Calculated properties

wurtzite CdTe (10-10) surface, 12.1 Å thick film by GGA-PBE -> conduction band minimum below the vacuum level 4.11 eV; vs observed: CdTe (zinc blende, F-43m): electron affinity 4.3 eV
β-SnF2 (0 0 1) surface, 12.4 Å thick film by GGA-PBE -> conduction band minimum below the vacuum level 1.92 eV